DFT results

compound & symmetry & system & method & remark & result & measured \\
\hline
SnGe (1 0 0) & No. 51 & H-passivated thin film, t = 4.3 Å & LDA & - & electron affinity (EA) 3.65 eV & - \\
Co₂AsSb & No. 8 & - & PBEsol & - & shortest interatomic distance 2.303 Å & - \\
ferroelectric TaLiO₃ (11-20) & - & 10.3 Å thick & PBE & - & theoretical lowest direct band-gap energy E_dir 3.568 eV & bulk TaLiO3 (R3c): smallest direct gap 4.9 eV (298 K) \\
GaNO₄ (1 0 0) & No. 82 & 6.8 Å thick & PBEsol & - & mean nearest-neighbour distance 1.426 Å; film thickness (nucleus to nucleus) 8.785 Å; shortest interatomic distance 1.205 Å & - \\
YCI & C2/m & sheet, 2 layers & optB88-vdW & - & density of states N(E) averaged over approximately EF ± 0.2 eV 0.307 states/eV per atom & - \\
Ni3PtO8 & P-3m1 & - & PBE & - & orientationally averaged effective hole mass (harmonic average) 2.893 mₑ & - \\
SnSi₅C₆ & No. 156 & point defect V_Si⁰ (site 2 of 5), 48 atoms per supercell, pure elements as reference & PET-OMat-S (machine-learned potential) & - & defect formation enthalpy ΔHf 6.60 eV & - \\
Au₂LiCsS₂ & No. 12 & - & PBE & - & theoretical density 5.028 g cm⁻³; mean nearest-neighbour distance 2.566 Å; cell parameter a 9.532 Å; b 6.601 Å; cell parameter along the c axis 6.307 Å; β (conventional cell) 95.61 ° & - \\
CdPbSSe (11-20) & No. 160 & 4.0 Å thick & PBEsol & - & mean nearest-neighbour distance 2.577 Å; film thickness (nucleus to nucleus) 2.195 Å; shortest interatomic distance 2.511 Å & - \\
YLuAsBi & No. 160 & - & PBE & - & formation energy from the elements -1.14 eV atom⁻¹ & - \\
Mo₂S₃Se & No. 156 & point defect Cl_S (site 1 of 3), 1/12 substitution & PET-OMAD-S+D3(BJ) (machine-learned potential) & - & substitution energy 0.77 eV & - \\
Al₂CS & No. 160 & point defect P_C, (0001) biaxial strain ε∥ = -2% (ordered-cell indexing), 1 of 7 sublattice sites & r2SCAN & doubtful: it includes the strain energy of another functional's geometry & substitution energy -0.05 eV & - \\
Ge₄SnSiN₈ & No. 1 & - & PBE & - & formation energy from the elements -0.02 eV atom⁻¹ & - \\
CaTe & - & (110)-oriented slab, roughly 9 Å in thickness, outermost Ca sites occupied by Cd & r2SCAN & - & IP 5.57 eV & - \\
CoLiAs (0 0 1) & No. 129 & 6.1 Å thick & r2SCAN & - & γ_surf 0.43 J/m^2 & - \\
Ge3N4 & I-43d & Se substituting for N, 1 in 16 & MACE-MPA-0 (machine-learned potential) & - & substitution energy 2.31 eV & - \\
Ni₂FeMn (1 1 0) & No. 47 & 6.3 Å thick & MACE-MPA-0 (machine-learned potential) & - & γ_surf 1.94 J/m^2 & - \\
SnSiO4 & Pmmm & - & HSE06@PBE & - & theoretical energy gap 3.66 eV & - \\
ZnZr2 & I4/mmm & - & r2SCAN+rVV10 & - & density of states N(E) averaged over approximately EF ± 0.4 eV 0.901 states/eV per atom & - \\
WTe₂ & - & point defect Br_Te (site 1 of 2) in a sheet, 4.17% Br substitution & PBE & - & E_vac − EF 4.31 eV & - \\
GeBi₂SeTe₃ & No. 160 & - & rev-vdW-DF2 & - & cell parameter a 4.290 Å; cell parameter along the c axis 39.86 Å; theoretical density 7.468 g cm⁻³; mean nearest-neighbour distance 2.982 Å; average layer spacing d_avg 13.29 Å & - \\
PtSnSe₄ & No. 10 & atomically thin sheet, 2-layer slab & LDA & - & IP 5.38 eV & - \\
purple gold (Al₂Au) & - & (1 1 1) slab, 13.9 Å thick & LDA & - & density of states N(E) averaged over approximately EF ± 0.2 eV 0.428 states/eV per atom & - \\
BAlAsSb & No. 25 & - & PBEsol & - & density of states N(E) averaged over approximately EF ± 0.4 eV 0.114 states/eV per atom & - \\
GaInP₂ (1 0 0) & No. 31 & 8.1 Å thick & revTPSS & - & IP 5.46 eV & - \\
GeSi2N4 & P21/m & Ga substituting for Si (site 2 of 2), 1 in 8 & AM05 & doubtful: the moment doesn't fit the electron count, so bands are partly filled on this k-mesh & net μ_spin per cell 0.666 Bohr magnetons; largest on-site spin moment 0.229 Bohr magnetons & - \\
ε-FeSi-type NiSi & - & point defect Al_Ni, 12.5% Al substitution & PBE & - & density of states N(E) averaged over approximately EF ± 0.4 eV 0.449 states/eV per atom & - \\
ZnMgSe₂ (11-20) & No. 156 & 8.3 Å thick & PBE0@PBE & - & theoretical lowest direct band-gap energy E_dir 4.086 eV & - \\
SnCuO₂ & No. 99 & - & rev-vdW-DF2 & - & average band velocity magnitude at EF 3.666 10⁵ m/s & - \\
WVSi₄ (0 1 0) & No. 65 & 7.8 Å thick & r2SCAN & - & density of states N(E) averaged over approximately EF ± 0.2 eV 0.603 states/eV per atom & - \\
MgBi2TiS6 & R3 & - & PBEsol & - & cell parameter a 6.689 Å; cell parameter along the c axis 17.13 Å & - \\
Pb₂SSe & No. 166 & point defect P_Se, 1/7 substitution & PBEsol & - & substitution energy 1.39 eV & - \\